Nb diffusing by the vacancy mechanism in Os (space group P63/mmc) (substituting for Os, as a complex with a vacant Os site) was studied in r2SCAN (remark: this method missed its lab check on differences between solutes), where its Ea for diffusion, equilibrium cv equals 6.27 eV and its activation energy of diffusion at a fixed vacancy concentration equals 3.00 eV.
K diffusing by the vacancy mechanism in Ru2Al3 (space group I4/mmm) (Al sublattice, paired with V_Al, rich limits at the elemental references or the onset of spontaneous vacancy formation, other compounds not considered) was studied in RPBE on r²SCAN geometries (remark: the same calculation in r2SCAN missed its lab check; an upper bound; diffusion in real samples may be far faster), where its activation energy of diffusion with equilibrium vacancies, Ru-rich equals 2.65 eV and its activation energy of diffusion with equilibrium vacancies, Al-rich equals 3.78 eV.
Au diffusing by the vacancy mechanism in Ni3Si (space group Pm-3m) (Ni sublattice, paired with V_Ni, rich limits at the elemental references or the onset of spontaneous vacancy formation, other compounds not considered) was studied in optB86b-vdW on r²SCAN geometries (remark: the same calculation in r2SCAN missed its lab check; an upper bound; diffusion in real samples may be far faster), where its activation energy of diffusion with equilibrium vacancies, Ni-rich equals 2.39 eV and its activation energy of diffusion with equilibrium vacancies, Si-rich equals 1.79 eV.
Within PBEsol on r²SCAN geometries, Ir diffusing by the vacancy mechanism in RuSi (space group Pm-3m) (Ru sublattice, paired with V_Ru, rich limits at the elemental references or the onset of spontaneous vacancy formation, other compounds not considered) (remark: the same calculation in r2SCAN missed its lab check; an upper bound; diffusion in real samples may be far faster) is found to have an activation energy of diffusion with equilibrium vacancies, Ru-rich of 5.39 eV and an activation energy of diffusion with equilibrium vacancies, Si-rich of 4.47 eV.
Within PBEsol on r²SCAN geometries, Mn migration by the vacancy mechanism in IrO2 (space group P42/mnm) (on Ir's site, paired with a vacancy of Ir, rich limits set by the pure elements or spontaneous vacancies, ignoring other compounds) (remark: the same calculation in r2SCAN missed its lab check; a saddle isn't fully relaxed; a lower path may be missing; diffusion in real samples may be far faster) is found to have an activation energy of diffusion with equilibrium vacancies, Ir-rich of 7.21 eV and an activation energy of diffusion with equilibrium vacancies, O-rich of 4.55 eV.
Within RPBE on r²SCAN geometries, Sc diffusing by the vacancy mechanism in RuAl (space group Pm-3m) (Sc_Ru + V_Ru start, lowest-energy pair with Sc on the Al site, rich limits from the elemental phases or spontaneous vacancy formation, competing phases ignored) (remark: the same calculation in r2SCAN missed its lab check; an upper bound; diffusion in real samples may be far faster) is found to have an activation energy of diffusion with equilibrium vacancies, Ru-rich of 3.54 eV and an activation energy of diffusion with equilibrium vacancies, Al-rich of 2.27 eV.
Li diffusing by the vacancy mechanism in Nb2N (space group P-31m) (Nb sublattice, paired with V_Nb, rich limits at the elemental references or the onset of spontaneous vacancy formation, other compounds not considered) was studied in optB86b-vdW on r²SCAN geometries (remark: the same calculation in r2SCAN missed its lab check; diffusion in real samples may be far faster), where its activation energy of diffusion with equilibrium vacancies, Nb-rich equals 5.82 eV and its activation energy of diffusion with equilibrium vacancies, N-rich equals 4.24 eV.